Calculated properties

Au2S in Pbcm, carriers: holes by PBEsol, with HSE06's band energies -> hole mobility from full matrix elements, along the best axis 730 cm²/(V s), weighted hole mobility, the mobility times the density-of-states mass to the power 3/2 140 cm²/(V s), momentum relaxation time of holes 110 fs, size of the Seebeck coefficient with 10¹⁸ holes per cm³, by that model 360 μV/K, acoustic phonons' share of the holes' resistance, to the nearest 5% 45 %, holes' density-of-states mass on HSE06's bands 0.45 mₑ